Relaxed structures from a DFT study of interstitial N at the Si core of the Lomer edge dislocation in SiC (F-43m)

They can include metastable forms and reference structures, such as a clean host or a free molecule. Learned potentials proposed many of the starting structures, and made any amorphous part.

The defect in the dipole's cell (C280NSi280, charge -3), relaxed in r2SCAN:
561
Lattice="15.3561 -15.482 -1.5404 15.3562 15.482 1.5401 0 0 12.3218" pbc="T T T"
Si 15.293 -13.816 0
C 16.921 -12.72 0.001
C 13.897 -12.649 0
Si 15.738 -9.392 0.001
Si 18.809 -9.432 0.001
Si 12.731 -9.315 0
Si 9.723 -9.204 0
C 14.269 -8.262 0
C 17.3 -8.298 0
C 20.407 -8.337 0
C 8.183 -8.19 0.001
C 11.264 -8.204 0
Si 9.728 -5.151 0.001
Si 6.652 -5.148 0.002
Si 12.743 -5.069 0
Si 15.745 -4.993 -0.001
Si 18.828 -4.95 0
Si 21.968 -4.891 0
Si 25.115 -4.895 0
C 8.19 -4.167 0.003
C 11.205 -4.06 0
C 5.183 -4.043 0.004
C 14.184 -3.92 -0.003
C 17.228 -3.866 -0.001
C 20.348 -3.797 0
C 26.743 -3.796 -0.001
C 23.544 -3.7 0
Si 7.072 -0.989 0.005
Si 9.379 -1.018 0
Si 4.178 -0.663 0.002
Si 12.279 -0.729 -0.023
Si 1.118 -0.58 0
Si 15.287 -0.595 -0.001
Si 18.374 -0.523 0
Si 28.725 -0.519 0
Si 21.556 -0.375 0
Si 25.531 -0.373 0
C 15.056 -14.905 1.541
Si 14.062 -11.562 1.54
Si 17.101 -11.626 1.541
C 15.646 -10.483 1.542
C 18.723 -10.544 1.546
C 12.667 -10.371 1.541
Si 8.185 -7.176 1.541
Si 11.27 -7.181 1.541
Si 14.287 -7.192 1.541
Si 17.324 -7.188 1.542
Si 20.425 -7.194 1.544
Si 23.537 -7.213 1.541
C 6.64 -6.169 1.541
C 9.733 -6.171 1.541
C 12.779 -6.118 1.54
C 15.79 -6.085 1.541
C 18.864 -6.073 1.543
C 21.985 -6.042 1.542
Si 8.199 -3.152 1.541
Si 5.267 -2.988 1.541
Si 11.144 -3.01 1.54
Si 14.073 -2.838 1.54
Si 17.116 -2.763 1.541
Si 20.265 -2.669 1.541
Si 26.826 -2.67 1.54
Si 23.541 -2.54 1.541
C 6.792 -2.016 1.541
C 9.621 -2.042 1.54
C 12.498 -1.791 1.539
C 3.929 -1.749 1.541
C 15.498 -1.685 1.54
C 18.583 -1.62 1.54
C 28.521 -1.613 1.54
C 21.785 -1.486 1.541
C 25.311 -1.483 1.54
Si 10.393 1.273 1.541
Si 6.092 1.509 1.541
Si 2.997 1.613 1.542
Si 13.396 1.573 1.539
Si 16.445 1.653 1.54
Si 19.445 1.754 1.54
Si 27.64 1.759 1.54
Si 22.253 2.081 1.541
Si 24.829 2.083 1.54
C 7.767 2.544 1.54
C 11.707 2.611 1.539
C 4.648 2.681 1.542
C 14.808 2.748 1.539
C 17.833 2.83 1.539
C 20.705 3.049 1.541
C 26.379 3.05 1.54
C 23.541 3.321 1.541
Si 9.734 5.921 1.54
Si 6.586 5.969 1.541
Si 12.895 6.026 1.539
Si 15.979 6.082 1.54
Si 18.99 6.164 1.54
Si 21.998 6.277 1.541
C 8.173 7.105 1.54
C 11.289 7.115 1.539
C 14.412 7.174 1.539
C 17.453 7.221 1.54
C 20.459 7.279 1.541
Si 18.999 10.422 1.542
Si 12.902 10.524 1.54
Si 15.995 10.494 1.54
C 14.511 11.621 1.54
C 17.565 11.581 1.541
N 8.779 1.562 1.554
Si 15.307 -13.818 3.08
C 16.957 -12.721 3.081
C 13.909 -12.65 3.081
Si 15.742 -9.392 3.082
Si 18.815 -9.432 3.085
Si 12.733 -9.315 3.081
Si 9.724 -9.204 3.081
C 14.271 -8.262 3.081
C 17.304 -8.299 3.084
C 20.412 -8.337 3.091
C 8.184 -8.191 3.081
C 11.265 -8.204 3.081
Si 9.728 -5.151 3.08
Si 6.652 -5.148 3.079
Si 12.744 -5.069 3.081
Si 15.745 -4.993 3.083
Si 18.828 -4.95 3.083
Si 21.969 -4.891 3.082
Si 25.115 -4.895 3.08
C 8.19 -4.167 3.079
C 11.205 -4.06 3.08
C 5.183 -4.043 3.078
C 14.184 -3.92 3.084
C 17.228 -3.866 3.082
C 20.348 -3.797 3.082
C 26.744 -3.796 3.08
C 23.545 -3.701 3.081
Si 7.072 -0.989 3.077
Si 9.379 -1.019 3.081
Si 4.178 -0.663 3.081
Si 12.28 -0.73 3.102
Si 1.118 -0.58 3.082
Si 15.288 -0.594 3.081
Si 18.374 -0.523 3.08
Si 28.725 -0.519 3.081
Si 21.557 -0.375 3.081
Si 25.531 -0.373 3.081
C 10.657 0.273 3.115
C 5.874 0.393 3.074
C 2.782 0.518 3.081
C 13.641 0.486 3.082
C 16.698 0.567 3.08
C 19.776 0.671 3.08
C 27.322 0.675 3.081
C 22.727 1.066 3.081
C 24.363 1.067 3.081
Si 8.062 3.629 3.091
Si 11.472 3.725 3.064
Si 4.858 3.78 3.084
Si 14.614 3.843 3.077
Si 17.658 3.915 3.079
Si 20.606 4.098 3.081
Si 26.471 4.101 3.08
Si 23.539 4.286 3.081
C 9.75 4.748 3.065
C 6.522 4.839 3.097
C 12.967 4.91 3.077
C 16.069 4.993 3.079
C 19.054 5.11 3.081
C 22.011 5.271 3.081
C 25.068 5.272 3.081
Si 11.287 8.268 3.078
Si 14.4 8.286 3.079
Si 17.442 8.29 3.081
Si 20.458 8.302 3.081
C 9.738 9.437 3.08
C 12.858 9.401 3.079
C 15.94 9.401 3.08
C 18.954 9.371 3.081
Si 14.63 12.724 3.08
Si 17.691 12.669 3.081
C 16.261 13.814 3.081
C 15.063 -14.903 4.621
Si 14.07 -11.562 4.621
Si 17.118 -11.628 4.621
C 18.75 -10.557 4.622
C 15.658 -10.487 4.621
C 12.672 -10.372 4.621
Si 8.185 -7.176 4.62
Si 11.27 -7.181 4.621
Si 14.289 -7.193 4.622
Si 17.326 -7.189 4.624
Si 20.428 -7.195 4.626
Si 23.541 -7.214 4.621
C 6.639 -6.168 4.62
C 9.732 -6.171 4.62
C 12.779 -6.119 4.621
C 15.792 -6.086 4.623
C 18.866 -6.072 4.625
C 21.988 -6.042 4.622
Si 8.194 -3.158 4.618
Si 5.26 -2.997 4.618
Si 11.141 -3.019 4.625
Si 14.071 -2.84 4.63
Si 17.112 -2.761 4.622
Si 20.264 -2.669 4.622
Si 26.826 -2.67 4.62
Si 23.541 -2.54 4.621
C 9.621 -2.054 4.623
C 6.779 -2.027 4.613
C 12.493 -1.796 4.639
C 3.927 -1.75 4.62
C 15.491 -1.683 4.623
C 18.579 -1.618 4.622
C 28.521 -1.613 4.621
C 21.783 -1.486 4.622
C 25.312 -1.483 4.621
Si 10.202 1.393 4.583
Si 6.23 1.452 4.61
Si 3.039 1.603 4.62
Si 13.353 1.578 4.612
Si 16.428 1.654 4.618
Si 19.439 1.754 4.62
Si 27.645 1.758 4.621
Si 22.251 2.081 4.621
Si 24.83 2.083 4.621
C 8.142 2.413 4.6
C 11.617 2.642 4.615
C 4.76 2.663 4.62
C 14.776 2.753 4.619
C 17.821 2.83 4.62
C 20.701 3.048 4.621
C 26.382 3.049 4.621
C 23.541 3.321 4.621
Si 9.741 5.918 4.611
Si 6.592 5.967 4.631
Si 12.897 6.025 4.615
Si 15.979 6.082 4.619
Si 18.99 6.164 4.621
Si 21.998 6.277 4.621
C 8.179 7.102 4.62
C 11.29 7.114 4.616
C 14.413 7.174 4.619
C 17.453 7.22 4.621
C 20.459 7.279 4.621
Si 18.999 10.422 4.62
Si 12.902 10.524 4.62
Si 15.995 10.494 4.62
C 14.511 11.621 4.621
C 17.565 11.581 4.621
Si 15.311 -13.818 6.161
C 16.963 -12.722 6.162
C 13.912 -12.65 6.161
Si 15.747 -9.395 6.161
Si 18.827 -9.44 6.162
Si 12.734 -9.316 6.161
Si 9.724 -9.204 6.161
C 20.427 -8.352 6.162
C 14.274 -8.265 6.161
C 17.312 -8.305 6.161
C 8.184 -8.191 6.161
C 11.266 -8.205 6.161
Si 6.649 -5.151 6.16
Si 9.726 -5.154 6.161
Si 12.742 -5.073 6.163
Si 15.744 -4.993 6.164
Si 18.826 -4.948 6.162
Si 21.969 -4.891 6.162
Si 25.116 -4.895 6.161
C 8.187 -4.168 6.159
C 11.204 -4.065 6.164
C 5.179 -4.046 6.159
C 14.181 -3.922 6.167
C 17.225 -3.864 6.162
C 20.347 -3.796 6.162
C 26.744 -3.796 6.161
C 23.545 -3.7 6.161
Si 7.046 -1.024 6.157
Si 9.351 -1.041 6.157
Si 4.18 -0.667 6.16
Si 12.22 -0.691 6.16
Si 1.122 -0.581 6.161
Si 15.266 -0.59 6.16
Si 18.365 -0.522 6.161
Si 28.727 -0.519 6.161
Si 21.554 -0.375 6.161
Si 25.532 -0.373 6.161
C 5.894 0.387 6.159
C 10.5 0.366 6.158
C 2.794 0.52 6.162
C 13.595 0.504 6.16
C 16.678 0.571 6.161
C 19.767 0.672 6.16
C 27.325 0.675 6.162
C 22.725 1.066 6.162
C 24.362 1.067 6.161
Si 8.177 3.567 6.15
Si 11.469 3.749 6.155
Si 4.9 3.767 6.161
Si 14.608 3.846 6.158
Si 17.655 3.916 6.16
Si 20.605 4.098 6.161
Si 26.474 4.101 6.161
Si 23.539 4.286 6.161
C 6.583 4.787 6.161
C 9.773 4.765 6.157
C 12.97 4.913 6.158
C 16.067 4.992 6.16
C 19.053 5.109 6.161
C 22.011 5.271 6.161
C 25.069 5.271 6.161
Si 11.288 8.268 6.159
Si 14.4 8.286 6.159
Si 17.442 8.29 6.16
Si 20.457 8.302 6.161
C 9.74 9.436 6.161
C 12.858 9.4 6.159
C 15.94 9.401 6.16
C 18.954 9.372 6.16
Si 14.63 12.724 6.161
Si 17.69 12.668 6.161
C 16.261 13.814 6.162
C 15.063 -14.903 7.702
Si 14.07 -11.562 7.702
Si 17.118 -11.628 7.702
C 18.751 -10.557 7.702
C 15.658 -10.487 7.702
C 12.672 -10.372 7.701
Si 8.184 -7.177 7.701
Si 11.27 -7.182 7.701
Si 14.289 -7.195 7.701
Si 17.327 -7.191 7.7
Si 20.428 -7.196 7.698
Si 23.541 -7.214 7.701
C 6.638 -6.169 7.701
C 9.731 -6.173 7.701
C 12.779 -6.123 7.701
C 15.793 -6.089 7.7
C 18.866 -6.073 7.699
C 21.988 -6.043 7.701
Si 8.19 -3.164 7.701
Si 5.255 -3.002 7.702
Si 11.133 -3.018 7.701
Si 14.056 -2.83 7.701
Si 17.106 -2.76 7.702
Si 20.261 -2.668 7.702
Si 26.826 -2.67 7.701
Si 23.54 -2.54 7.702
C 6.776 -2.035 7.702
C 9.612 -2.049 7.701
C 3.928 -1.75 7.702
C 12.462 -1.771 7.7
C 15.479 -1.678 7.701
C 18.573 -1.617 7.701
C 28.522 -1.612 7.701
C 21.78 -1.485 7.702
C 25.312 -1.483 7.701
Si 6.235 1.442 7.702
Si 10.16 1.419 7.7
Si 3.046 1.603 7.702
Si 13.337 1.587 7.7
Si 16.421 1.656 7.701
Si 19.435 1.755 7.701
Si 27.647 1.759 7.701
Si 22.25 2.081 7.702
Si 24.83 2.083 7.701
C 8.169 2.406 7.701
C 11.604 2.648 7.7
C 4.772 2.659 7.702
C 14.768 2.754 7.7
C 17.817 2.83 7.7
C 20.7 3.048 7.702
C 26.383 3.049 7.701
C 23.541 3.321 7.701
Si 6.617 5.941 7.702
Si 9.748 5.926 7.701
Si 12.899 6.027 7.7
Si 15.979 6.082 7.7
Si 18.99 6.163 7.701
Si 21.998 6.277 7.701
C 8.185 7.1 7.701
C 11.295 7.117 7.7
C 14.414 7.174 7.7
C 17.453 7.221 7.701
C 20.458 7.279 7.701
Si 18.997 10.42 7.701
Si 12.902 10.523 7.701
Si 15.994 10.493 7.701
C 14.511 11.62 7.701
C 17.564 11.58 7.701
Si 15.307 -13.818 9.242
C 16.957 -12.721 9.242
C 13.909 -12.649 9.242
Si 15.742 -9.393 9.241
Si 18.815 -9.433 9.238
Si 12.732 -9.316 9.241
Si 9.723 -9.204 9.242
C 14.271 -8.263 9.241
C 17.304 -8.301 9.239
C 20.412 -8.338 9.232
C 8.183 -8.19 9.242
C 11.265 -8.205 9.241
Si 6.649 -5.151 9.243
Si 9.725 -5.154 9.242
Si 12.742 -5.073 9.239
Si 15.744 -4.994 9.238
Si 18.827 -4.95 9.24
Si 21.968 -4.891 9.241
Si 25.115 -4.895 9.241
C 8.187 -4.168 9.243
C 11.204 -4.065 9.238
C 5.179 -4.046 9.244
C 14.182 -3.922 9.235
C 17.226 -3.865 9.24
C 20.346 -3.796 9.241
C 26.743 -3.796 9.241
C 23.544 -3.7 9.241
Si 7.047 -1.024 9.246
Si 9.352 -1.041 9.245
Si 4.18 -0.667 9.244
Si 12.22 -0.691 9.241
Si 1.122 -0.581 9.242
Si 15.266 -0.59 9.242
Si 18.365 -0.522 9.242
Si 28.727 -0.519 9.241
Si 21.554 -0.375 9.242
Si 25.531 -0.373 9.242
C 5.894 0.386 9.246
C 10.5 0.366 9.242
C 2.794 0.52 9.243
C 13.595 0.504 9.241
C 16.678 0.571 9.24
C 19.767 0.672 9.241
C 27.325 0.675 9.242
C 22.725 1.066 9.242
C 24.362 1.067 9.241
Si 11.469 3.749 9.245
Si 4.9 3.767 9.243
Si 14.609 3.846 9.242
Si 17.655 3.916 9.241
Si 20.605 4.098 9.242
Si 26.474 4.101 9.241
Si 23.539 4.286 9.242
C 6.584 4.787 9.243
C 9.774 4.765 9.245
C 12.97 4.913 9.241
C 16.067 4.993 9.24
C 19.053 5.11 9.241
C 22.01 5.271 9.242
C 25.069 5.271 9.241
Si 11.288 8.268 9.242
Si 14.4 8.286 9.241
Si 17.442 8.29 9.241
Si 20.456 8.301 9.242
C 9.74 9.436 9.241
C 12.858 9.4 9.242
C 15.94 9.4 9.241
C 18.953 9.371 9.242
Si 14.63 12.724 9.241
Si 17.69 12.667 9.242
C 16.262 13.814 9.242
Si 8.178 3.567 9.252
C 15.056 -14.905 10.782
Si 14.062 -11.562 10.782
Si 17.101 -11.626 10.783
C 15.646 -10.484 10.782
C 18.724 -10.544 10.779
C 12.667 -10.371 10.781
Si 8.185 -7.176 10.782
Si 11.27 -7.181 10.782
Si 14.287 -7.193 10.781
Si 17.323 -7.189 10.78
Si 20.425 -7.194 10.779
Si 23.536 -7.213 10.782
C 6.639 -6.168 10.783
C 9.732 -6.171 10.782
C 12.778 -6.119 10.781
C 15.79 -6.086 10.78
C 18.864 -6.073 10.78
C 21.985 -6.042 10.781
Si 8.194 -3.158 10.785
Si 5.26 -2.997 10.786
Si 11.141 -3.02 10.777
Si 14.071 -2.84 10.772
Si 17.113 -2.762 10.781
Si 20.263 -2.669 10.782
Si 26.826 -2.67 10.781
Si 23.54 -2.54 10.782
C 9.621 -2.054 10.779
C 6.779 -2.027 10.791
C 12.493 -1.796 10.762
C 3.928 -1.75 10.783
C 15.492 -1.684 10.779
C 18.579 -1.619 10.781
C 28.521 -1.613 10.781
C 21.783 -1.486 10.782
C 25.311 -1.483 10.781
Si 10.202 1.394 10.817
Si 6.23 1.451 10.794
Si 3.039 1.603 10.785
Si 13.353 1.578 10.788
Si 16.428 1.654 10.783
Si 19.439 1.754 10.782
Si 27.645 1.758 10.782
Si 22.251 2.081 10.782
Si 24.83 2.083 10.782
C 8.145 2.411 10.803
C 11.618 2.642 10.785
C 4.76 2.663 10.785
C 14.776 2.753 10.781
C 17.821 2.83 10.781
C 20.701 3.048 10.782
C 26.382 3.05 10.781
C 23.541 3.321 10.782
Si 9.741 5.918 10.79
Si 6.592 5.966 10.773
Si 12.897 6.025 10.785
Si 15.979 6.082 10.781
Si 18.99 6.164 10.782
Si 21.998 6.277 10.782
C 8.179 7.102 10.782
C 11.291 7.114 10.785
C 14.413 7.174 10.781
C 17.453 7.221 10.782
C 20.458 7.279 10.782
Si 18.997 10.42 10.783
Si 12.902 10.524 10.782
Si 15.994 10.493 10.782
C 14.511 11.621 10.782
C 17.564 11.581 10.782
C 10.655 0.275 12.286
C 5.874 0.392 12.33
C 2.782 0.518 12.324
C 13.641 0.486 12.319
C 16.698 0.567 12.321
C 19.776 0.671 12.321
C 27.322 0.675 12.322
C 22.727 1.066 12.322
C 24.363 1.067 12.322
Si 8.063 3.628 12.312
Si 11.473 3.725 12.336
Si 4.858 3.779 12.321
Si 14.614 3.843 12.323
Si 17.658 3.915 12.322
Si 20.606 4.098 12.322
Si 26.471 4.101 12.322
Si 23.538 4.286 12.322
C 9.75 4.748 12.336
C 6.523 4.838 12.307
C 12.968 4.911 12.323
C 16.069 4.993 12.321
C 19.054 5.11 12.322
C 22.011 5.271 12.322
C 25.067 5.272 12.322
Si 11.287 8.268 12.323
Si 14.4 8.286 12.322
Si 17.442 8.29 12.322
Si 20.457 8.302 12.323
C 9.738 9.437 12.322
C 12.857 9.401 12.322
C 15.94 9.401 12.322
C 18.954 9.372 12.324
Si 14.63 12.724 12.322
Si 17.69 12.668 12.322
C 16.261 13.814 12.322
